Calculated properties

- SnO2 (P42/mnm) with Se on 3.12% of the O sites (1.7×10²¹ cm⁻³), periodic array of neutral dopants, at the undoped r2SCAN lattice, site symmetry m: r2SCAN meta-GGA (remark: not checked against measurements; another form is close in energy, and other methods may prefer it) mean bond distance between the selenium atom and its first neighbours 2.410 Å, length of the shortest bond to selenium 2.383 Å, largest distance from Se to a nearest neighbor 2.423 Å, Se off-centering distance 0.63 Å, mean undoped-host bond length at the substitution site 2.064 Å, average linear lattice strain if the cell were allowed to relax 0.949 %